| Formula | System | Method | Remark | Isotropic ⁶⁹Ga hyperfine coupling a [MHz] | Axial ⁶⁹Ga hyperfine coupling b (A∥ = a + 2b) [MHz] |
|---|---|---|---|---|---|
| α-gallium mononitride | Fe-N pair (Fe$_{\mathrm{Ga}}$–N$_{\mathrm{i}}$), charge 0, spin 2, about Cs symmetry, nucleus: Ga with 4 N at 1.94 to 1.96 Å, 3.16 Å from the atom with the most spin, mean of 2 alike | PBEsol on HSE06 geometries | the isotropic part lacks core polarization | 13.4 | 1.16 |